r2SCAN+rVV10 on rev-vdW-DF2 geometries predicts that an ordered monolayer of the phosphonic acid C7H9O3P (R-PO(OH)2 → RPO3H* + ½ H2, R = benzyl) on bare (111)-oriented aluminum surface (2-molecule cell, 4.84 molecules/nm²) (remark: not checked against measurements) has a Φ_bare of 4.16 eV.
binary-encounter-Bethe (BEB) theory on G0W0 levels//ωB97X-D3(BJ) predicts that gaseous GaMe2Cl (name: chlorodimethylgallium) (remark: not checked against measurements) has an electron-impact total ionization cross section (TICS) at 12 eV of 0.366 Å², an electron-impact total ionization cross section (TICS) at 15 eV of 1.80 Å², an electron-impact total ionization cross section (TICS) at 20 eV of 4.96 Å², an electron-impact total ionization cross section (TICS) at 30 eV of 9.07 Å², an electron-impact total ionization cross section (TICS) at 50 eV of 12.3 Å² and an electron-impact total ionization cross section (TICS) at 70 eV of 12.9 Å².
r2SCAN gives B on Ga's site next to O on As's site in zinc-blende GaAs (F-43m) (charge -1, Cs symmetry, local vibrational mode: the 3rd highest of 4) a fraction of the mode's kinetic energy localized on the defect's B atom of 0.48, a fraction of the mode's kinetic energy localized on the defect's O atom of 0.45, a fractional contribution to the mode kinetic energy from a Ga neighbour 1.98 Å away from the O of the defect of 0.03 and an angular deviation from ⟨100⟩ of the motion of the boron atom in the defect of 0 °.
r2SCAN ΔSCF predicts that a Ga atom (neighbours O at 1.88, 1.91, 1.95, 1.96 and 1.98 Å; nearest metal Ga at 2.71 Å) in amorphous Ga-Zn mixed oxide with a molar Ga-to-Zn ratio of 5:1 (defect-free, melt-quenched sample 3) (remark: not checked against measurements; a learned potential made the glass) has a ΔBE(Ga 2p) relative to the Ga mean in the defect-free film of -0.19 eV.
transition-state theory on ωB97M-V//r2SCAN+rVV10 predicts that the ligand transfer Cl* + Hacac → acac* + HCl, which hands acac to a top Zn atom (originally bonded to 4 Cl) on (100)-oriented δ-ZnCl2 surface (cell area 1.82 nm²) (remark: r2SCAN+rVV10 missed its lab check on barriers; a lower path may exist) has a common logarithm of the elementary-step rate constant in s⁻¹ at 150 °C, referenced to the adsorbed state of -3.9, a common logarithm of the elementary-step rate constant in s⁻¹ at 250 °C, referenced to the adsorbed state of -0.7 and a common logarithm of the elementary-step rate constant in s⁻¹ at 350 °C, referenced to the adsorbed state of 1.6.
binary-encounter-Bethe (BEB) theory on Hartree-Fock orbitals with an ωB97M-V threshold predicts that gaseous MnEt(CO)4 (name: tetracarbonyl(ethyl)manganese) (remark: not checked against measurements; its ionization threshold is unsure) has a rate coefficient for ionization by electron impact (Maxwell–Boltzmann distribution, k_BT_e = 2 eV) of 4.3e-16 m³/s, a rate coefficient for ionization by electron impact (Maxwell–Boltzmann distribution, k_BT_e = 3 eV) of 2.9e-15 m³/s, a rate coefficient for ionization by electron impact (Maxwell–Boltzmann distribution, k_BT_e = 5 eV) of 1.8e-14 m³/s and a rate coefficient for ionization by electron impact (Maxwell–Boltzmann distribution, k_BT_e = 10 eV) of 1e-13 m³/s.
PBEsol predicts that the band of the Si-O stretch of OH bonded to Si (mixed with the motion of the slab's own bonds; the higher in wavenumber of 2 such; one mode per cell) at the reacting site after the step Mg-O-H* + HfCl4 → Mg-O-HfCl3* + HCl (earlier: MgCp2 binds at O-H and loses Cp as CpH, then H2O replaces the grafted group's Cp with OH, releasing CpH) on α-cristobalite SiO2(101) with 4.9 single silanols per nm² (1.6 nm² cell) (remark: not checked against measurements; the product may have lower forms; rough, from few k-points) has an in-plane IR intensity per cell (x + y) of 110 km/mol.
PBEsol on HSE06 geometries gives Bi on Si's site next to Te on Si's site in diamond cubic Si (Fd-3m) (charge 0, spin 1/2, about C3v symmetry, nucleus: Si with 4 Si at 2.35 to 2.36 Å, 5.72 Å from the atom with the most spin, mean of 6 alike) (remark: probably depends on the cell's size) a site spin magnetisation (Voronoi-cell integration) of 0.006 electrons.
rev-vdW-DF2 on r2SCAN+rVV10 geometries gives one Sr atom on free-standing graphene with a divacancy whose 4 rim atoms are replaced by N and O in turn (remark: the same calculation in r2SCAN+rVV10 missed its lab check) an E_ads at the most favorable site, referenced to the isolated atom, positive for binding of 3.49 eV, a transition-state energy relative to the isolated atom, for passage through the sheet of -1.69 eV, an energy relative to an adatom on the pristine sheet at its deepest site of -2.56 eV and an energy at the through-sheet saddle point with respect to an adatom on the defect-free sheet of -0.76 eV.
HSE06 on r2SCAN geometries gives an O atom (bonded to 4 Zn; 3.74 Å from the defect) at an O vacancy holding one H (charge +1; as H on metal; the missing O was bonded to 1 In and 3 Zn; nearest metals In at 1.8 Å, Zn at 2.1 Å, Zn at 2.2 Å, Zn at 2.2 Å and In at 3.3 Å) in amorphous In-Zn oxide (In:Zn = 1:3) (remark: such values missed their lab check; a learned potential made the glass; the sign means little, as η is near 1) a ¹⁷O C_Q of 1.18 MHz.
scalar-relativistic LDA gives an isolated neutral Ta–Pb atom pair (ΔE = E_pair − ΣE_atom, lowest electronic state identified) (remark: not checked against measurements) a two-body interaction energy at 1 Å separation of 338.5 eV and a two-body interaction energy at 1.1 Å separation of 216.2 eV.
PBEsol ΔSCF on r2SCAN+rVV10 geometries gives an N atom (bonded to 2 C and Ta; N-C 1.45 to 1.46 Å, N-Ta 2.04 Å; one of 2 alike) of intact adsorbed Ta(NMe2)5 on Ir(111) with a quarter monolayer of O adsorbed at fcc hollows in a (2×2) pattern (coverage = 0.98/nm2) (remark: not checked against measurements; at best metastable, as a reacted form is lower; the hole is probably overscreened in this small cell) a core-level N 1s binding-energy shift (relative to N bonded to 2 C and Ta in gaseous Ta(NMe2)5, which has several such atoms, after adding the adsorbate-free surface's work function) of 0.64 eV.